Within r²SCAN, vacancy-compensated Si-doped Al0.75Sc0.25N in the layered hexagonal phase, kept flat, with 6.25% Si and 2.08% vacancies per cation site (Al32Sc12Si3N48 SQS supercell, one configuration, coherent with wurtzite (0001) at -3% biaxial strain) (remark: not checked against measurements) is found to have an a lattice parameter of 3.119 angstrom and a unit-cell edge c of 4.763 angstrom.
The reaction Ti-O + H2 → Ti-H + H-O of one molecule with one Ti-O bond in vitreous SrTiO3 (at a representative 1.74 Å Ti–O bond, attacked Ti coordinated by 5 O, leaving O by 1 Ti and 3 Sr at 111°, 127° and 142° to the bond) was studied in PBE0-D3(BJ) on r2SCAN+rVV10 geometries (remark: a learned potential made the glass; reducing the cations instead may be far more favourable; the attacked bond doesn't fully break), where its computed E_g(Γ) at the transition state equals 4.86 eV and its computed band gap E_g of the simulation cell (Γ point, product) equals 5.20 eV.
Within HSE, a V_O + NH complex near the a-SiO2/a-InGaZnO4 interface (z = 2.2 Å into amorphous InGaZnO4, with z = 0 at interface 1) (remark: one site in one model; a metastable level; the passivant doesn't stay bonded at the defect; the defect moves or rebonds away from this site; includes a wider rearrangement of the stack; this method missed its lab check) is found to have an E(+3/+2) − E_V, with E_V of amorphous InGaZnO4 of 1.57 eV.
Within r2SCAN on r2SCAN+rVV10 geometries, a freestanding (100)-oriented film of rocksalt GaN (Fm-3m, 8 cation layers thick) (2×2 supercell, 3 H2O adsorbed on each surface per 36 Å² cell) (remark: the same calculation in r2SCAN+rVV10 missed its lab check; it may have no barrier to the lower form; only metastable) is found to have an E_surf (mean of both faces, relative to the crystal and free H2O at 0 K) of -1.25 J/m² and a total-energy change on adsorption per H2O added to the pristine slab (negative if stabilizing) of -1.730 eV.
Within PBEsol ΔSCF on r2SCAN geometries, the complex formed by Ti on the Al site and Be on the Al site in 2H-AlN (charge 0, atom: Ti with 4 N at 1.88 to 1.97 Å, part of the defect) (remark: such values missed their lab check, which had only other elements) is found to have a Ti 2p core-level shift with respect to Ti_Al in the +1 charge state of -0.62 eV.
an intermediate of the gas-phase oxidative addition Pt(acac)2 + CH4 → PtH(acac)2(CH3) (singlet, with both the old and the new bonds; acac: acetylacetonate) was studied in ωB97X-D3(BJ), where its C–H separation for the bond that undergoes scission in the reaction equals 1.16 angstrom, its Mayer bond order of the C–H bond broken in the reaction equals 0.76, its d(Pt–C) for the bond formed by the reaction equals 2.34 angstrom, its MBO of the Pt–C bond that forms in the reaction equals 0.32, its d(Pt–H) for the bond formed by the reaction equals 1.80 angstrom and its MBO of the Pt–H bond that forms in the reaction equals 0.27.
Within binary-encounter-Bethe (BEB) theory on G0W0 levels//ωB97X-D3(BJ), gaseous BH2 (name: boron dihydride) (remark: not checked against measurements) is found to have an electron-impact ionization rate constant (Maxwellian EEDF, T_e = 2 eV) of 1.5e-16 m³/s, an electron-impact ionization rate constant (Maxwellian EEDF, T_e = 3 eV) of 9.7e-16 m³/s, an electron-impact ionization rate constant (Maxwellian EEDF, T_e = 5 eV) of 5.4e-15 m³/s and an electron-impact ionization rate constant (Maxwellian EEDF, T_e = 10 eV) of 2.5e-14 m³/s.
Ni on the Ge site in ordered GeSe0.25S0.75 (space group P-1, No. 2) (atomically ordered alloy, substitution at the 2i Wyckoff site, 3 neighbouring S atoms, average site–S distance 2.44 Å) was studied in HSE (remark: this method missed its lab check), where its most positive thermodynamically stable charge state equals 0.00 e and its lowest stable defect charge state equals -1 e.
an O vacancy near the interface of amorphous Hf0.5Zr0.5O2 on amorphous SiO2 (0.3 Å into the amorphous Hf0.5Zr0.5O2 from interface 1) was studied in TASK (remark: one site in one model; shallow levels aren't counted; a lower structure may be missing), where its lowest-formation-energy charge state with the Fermi level at the valence band edge of amorphous Hf0.5Zr0.5O2 equals 2 e and its stable charge state with the Fermi level at the conduction band minimum of a-Hf0.5Zr0.5O2 equals 0.00 e.
Within r2SCAN ΔSCF on r2SCAN+rVV10 geometries, a surface In atom (bonded to 5 O; 1.5 Å below the adsorbate-free surface's top heavy atom) beside the adsorbed product of the step O-GaEt2* + H2O → O-GaEt(OH)* + C2H6 (earlier: GaEt3 binds at O-H and loses Et as C2H6) on surface-hydroxylated bixbyite-structured In2O3(111) bearing 3.4 bridge-bonded OH per nm² (0.56 nm⁻² coverage) (remark: its lab check passed, but had no case like this; the product may have lower forms) is found to have an In 3d5/2 binding energy shift relative to the substrate peak of 0.51 eV, an initial-state part of BE(In 3d5/2) − BE(substrate In 3d5/2) of 0.47 eV and a final-state term of ΔE_B(In 3d5/2) relative to the substrate peak of 0.04 eV.
Within r²SCAN, a Ga atom (bonded to 4 O at 1.79 to 1.88 Å) in In-Ga-O in the amorphous phase (In:Ga at. ratio 1:5) (no defects, quench #3) (remark: such values missed their lab check; a learned potential made the glass) is found to have a ⁷¹Ga NMR quadrupolar coupling parameter C_Q of -13.2 MHz and an EFG asymmetry parameter η of 0.59.
The complex formed by P on the Si site and P on the Ge site in zincblende Si0.5Ge0.5 (an ordered alloy, charge +1, spin 1/2, about C3v symmetry, nucleus: Ge with 4 Si at 2.40 Å, 5.98 Å from the atom with the most spin, mean of 3 alike) was studied in HSE (remark: the isotropic part lacks core polarization), where its principal HFCC A(⁷³Ge), smallest in magnitude equals -7.38 MHz, its intermediate-magnitude principal value of the ⁷³Ge hyperfine tensor equals -7.54 MHz and its largest-magnitude principal value of the ⁷³Ge hyperfine tensor equals -8.98 MHz.
heavily Si-doped γ-InSe (R3m), [Si] = 5.3×10²⁰ cm⁻³ (3.12% of In sites) (bulk, supercell with neutral dopants, site next to 3 Se and 1 In in the upper (+z) half-layer, fixed undoped r2SCAN+rVV10 lattice, Wyckoff site symmetry 3m, spin-orbit coupling omitted) was studied in HSE06 on r2SCAN+rVV10 geometries (remark: this method missed its lab check; another form is close in energy, and other methods may prefer it), where its computed shift in band-gap energy when the undoped host is given as many electrons, balanced by a uniform positive background charge equals -0.030 eV.
Ruthenium atoms randomly occupying titanium lattice sites in TiSi2 (space group Fddd, No. 70) (6.2 defects per 100 lattice sites, i.e. 19% of the Ti sublattice) was studied in GGA-PBEsol, where its typical nearest-neighbor distance d(Ru–Ru) equals 4.14 angstrom, its typical shortest Ru–Ti distance for each Ru atom equals 3.14 angstrom, its typical shortest Ru–Si distance for each Ru atom equals 2.50 angstrom, its typical nearest-neighbor distance d(Ti–Ti) equals 3.14 angstrom, its typical shortest Ti–Si distance for each Ti atom equals 2.52 angstrom and its typical nearest-neighbor distance d(Si–Si) equals 2.49 angstrom.
Within r²SCAN, the 10 non-hydroxyl O atoms (those within 4 Å of the defect) at interstitial H (charge -1; as a hydroxyl; nearest metals Ga at 2.5 Å, In at 2.6 Å, Ga at 2.8 Å, In at 2.9 Å and Ga at 2.9 Å) in amorphous In-Ga oxide (In:Ga = 1:2) (remark: not checked against measurements; a learned potential made the glass; metals trap two of the electrons, and in HSE06 such forms are almost never as stable as charge +1; includes a lasting rearrangement of the glass; without the cell's charged background, about 0.2 eV higher per unit of positive charge) is found to have an average defect-induced change in the initial-state O 1s binding energy of the same atoms of 0.21 eV.
tantalum atom replacing aluminum at the Σ3 [1-10](112) symmetric tilt grain boundary in IrAl of CsCl type (area per solute atom of 0.88 nm²) was studied in r²SCAN (remark: not checked against measurements), where its min E_seg vs. substitutional solute in bulk IrAl (E_seg < 0: segregation favored) equals -0.94 eV.
Ga on the P site in zincblende GaP (charge +1, spin 3/2, about Td symmetry, nucleus: Ga with 3 P at 2.34 Å and 1 Ga at 2.54 Å, 2.54 Å from the atom with the most spin, mean of 4 alike) was studied in DD-PBE0 on HSE06 geometries (remark: the ground state is unsure; the isotropic part lacks core polarization), where its isotropic hyperfine parameter a(⁶⁹Ga) equals 64.8 MHz and its Ga-69 dipolar hyperfine constant A_dip (A∥ = A_iso + 2A_dip) equals 22.1 MHz.
Within a mean-field microkinetic model on r2SCAN+rVV10//rev-vdW-DF2 (worse than guessing on published processes), ZrAl3 grown by thermal ALD on Al-terminated ZrAl3(110) in the D0_23 (ZrAl3-type) structure with the pulse sequence ZrBr4 → Al(CH3)3 (doses: 10 Pa for 2 s then 100 Pa for 10 s, with 5 s purges) (remark: this model missed its lab check; saturation is unsure, as dense layers rebuild the surface; no growth of ZrAl3, with solid C favoured; that may be false, as this functional puts deposition too far uphill; the co-reactant alone keeps depositing its own metal) is found to have a net Al growth per cycle at 300 °C of 0.77 atoms/nm² and a net Zr growth per cycle at 300 °C of 0.00 atoms/nm².
Within r²SCAN, a-In-Si-O (In:Si = 14:1) containing an H_i defect (152-atom supercell, sample 3) (remark: a learned potential made the glass; not checked against measurements; the RPA puts such levels lower in energy; the trap may ionise in a larger cell) is found to have a CTL (+1/-1) depth from the CBM, most stable site at each charge of -1.01 eV.
gaseous GaH3(OH2) (name: aquatrihydridogallium) was studied in binary-encounter-Bethe (BEB) theory on G0W0 levels//ωB97X-D3(BJ) (remark: not checked against measurements), where its total electron impact ionisation cross-section at 100 eV equals 6.92 Å², its total electron impact ionisation cross-section at 200 eV equals 5.74 Å², its total electron impact ionisation cross-section at 500 eV equals 3.64 Å² and its total electron impact ionisation cross-section at 1000 eV equals 2.32 Å².
Within HSE06-D3(BJ)//r2SCAN+rVV10, the reaction Si3H8(g) → Si3H7* + H* (dissociative adsorption) at facing atoms of two dimer rows (bare Si and bare Si) on clean Si(001) 2×1 (surface cell area 2.36 nm²) (remark: not checked against measurements) is found to have an adsorption energy before reaction (negative if bound) of -1.03 eV and an energy change on going from the separated reactants to the product of -2.46 eV.
grain boundary diffusion of Ni along the Σ5 (210)[001] symmetric tilt grain boundary in fcc Rh was studied in RPBE (remark: the same calculation in r2SCAN missed its lab check), where its relative stability of substitutional Ni (energy above the lowest-energy Ni state there) equals 0.00 eV, its substitutional nickel–rhodium vacancy pair energy relative to the most stable nickel state there equals 1.01 eV and its excess energy of interstitial or interstitialcy Ni over the most favorable Ni state there equals 0.22 eV.
Pca2₁ HfO2 with an uncompensated oxygen-vacancy concentration of 3.12% of the O sublattice ((111)-oriented film under 0% in-plane biaxial strain, Hf32O62 cell, homogeneous switching through the tetragonal structure) was studied in GGA-PBEsol (remark: the same calculation in r2SCAN+rVV10 missed its lab check; real films switch at far lower fields), where its forward-switching intrinsic E_c, from the steepest gradient of the energy–polarization path equals 18.8 MV/cm and its theoretical intrinsic coercivity from the steepest slope of the polarization-reversal path, backward equals 20.0 MV/cm.
Within HSE, the complex formed by Mg on the B site and B on the N site in h-BN (space group P63/mmc, No. 194) (at the measured lattice, charge +2, spin 1/2, about Cs symmetry, nucleus: B with 3 N at 1.43 to 1.54 Å, 2.45 Å from the atom with the most spin) is found to have an e²qQ/h for ¹¹B of 3.58 MHz, an EFG asymmetry parameter η of 0.51, a spin density integrated over the atom's Voronoi cell of 0.037 electrons, an atomic s spin population ρ_s (PAW sphere) of 0.002 electrons and a l = 1 component of the spin population in the atom's PAW sphere of 0.007 electrons.
Within HISS, Pd on the Zr site in baddeleyite (ZrO2) (spin magnetic moments of 1 and 0 μB in charge states +1 and 0, respectively) (remark: the same atoms are lower as another defect; the host also self-traps holes; such barriers missed their lab check, and real ones can be far lower) is found to have a classical thermal barrier for hole capture from the 1D configuration-coordinate model, starting charge state 0 of 0.00 eV and a Marcus barrier for hole capture in charge state 0 of 0.00 eV.
Co on Si's site near the interface of pseudomorphic Si0.75Ge0.25 on Si(001) (2.1 Å from interface 1 on the Si0.75Ge0.25 side, site with 4 Si neighbors) was studied in HSE (remark: one site in one model), where its energy of the -1/-2 charge transition level above the valence-band maximum of silicon equals 0.96 eV and its (-1/-2) charge transition level below the CBM of Si equals 0.17 eV.
Within r²SCAN, an O atom (bonded to 3 In and 1 Zn; 2.51 Å from the defect) at an O vacancy holding one H (charge -1; as H on metal; the missing O was bonded to 1 In, 1 Ga and 2 Zn; nearest metals Zn at 1.6 Å, Ga at 1.7 Å, Zn at 2.0 Å, In at 2.6 Å and Zn at 3.2 Å) in amorphous oxide with a metal composition of In:Ga:Zn = 4:2:3 (remark: not checked against measurements; a learned potential made the glass; it may ionize in a larger cell; metals trap two of the electrons, and in HSE06 such forms are almost never as stable as charge +1; without the cell's charged background, about 0.2 eV higher per unit of positive charge; with the core hole its sign may differ) is found to have an initial-state contribution to the O 1s binding energy shift from the average over O atoms in the defect-free film of 0.30 eV and an initial-state ΔBE(O 1s) vs. the same atom without the defect of 0.23 eV.
Within r2SCAN+rVV10, polar orthorhombic Hf0.5Zr0.5O2 (space group Pca2_1) with 12.5% of the cations replaced by Y and 6.25% by W (no applied stress, one quasirandom Hf13Zr13Y4W2O64 supercell, single-domain homogeneous reversal by way of the T phase (P4_2/nmc)) is found to have a V_TS per cation of 34.49 Å3 and a computed energy band gap (at the transition state) of 2.91 eV.
a near-interface S vacancy complexed with 2 H atoms at a-HfO2/monolayer MoS2 (within 1L MoS2, 1.5 Å away from interface no. 1) was studied in HISS (remark: one site in one model; its depth differs with its charge; not checked against measurements), where its total binding energy with respect to 2 isolated H atoms (positive = stable), with the charge state held at 0 equals 6.69 eV and its binding energy (positive if bound) relative to 2 free H atoms (Fermi level at the CBM of monolayer MoS2) equals 5.49 eV.
Within rev-vdW-DF2//r2SCAN+rVV10, XeF2 adsorbed on aminated monoclinic HfO2(001), with 3.8 bridging NH2 and 3.8 bridging OH per nm² (coverage 0.95 per nm², intact) (remark: not checked against measurements; the surface is metastable, as it has a lower form; at best metastable, as a reacted form is lower in r2SCAN+rVV10) is found to have a binding energy to the surface (negative if bound) of -0.45 eV.
An I atom (bonded to Hf, and to Ni and Si of the surface) of intact adsorbed HfI4 on clean NiSi(010) (Pnma setting, b the shortest axis) (0.89 nm⁻² coverage) was studied in r2SCAN ΔSCF on r2SCAN+rVV10 geometries (remark: its lab check passed, but had no case like this; the thin slab distorts; the surface is metastable, as it has a lower form; partly dissociated, with a bond stretched by over 18%; at best metastable, as a reacted form is lower), where its BE(I 3d5/2) relative to the Fermi edge with single-line experimental calibration equals 619.28 eV.
One Ar atom in vitreous SnO2 (at one cell's bottleneck, in a ring of 5 Sn and 5 O atoms, centred 1.63 Å from the nearest atom of the undisturbed glass, closest contact Ar to O 2.40 Å, at the transition state) was studied in r2SCAN+rVV10 (remark: a learned potential made the glass; bonds of the glass change), where its Bader atomic charge Q(Ar) equals -0.01 e, its maximum atomic displacement of the glass equals 1.95 angstrom, its distortion energy of the glass matrix equals 3.23 eV and its strain energy remaining after removal of the gas equals 1.06 eV.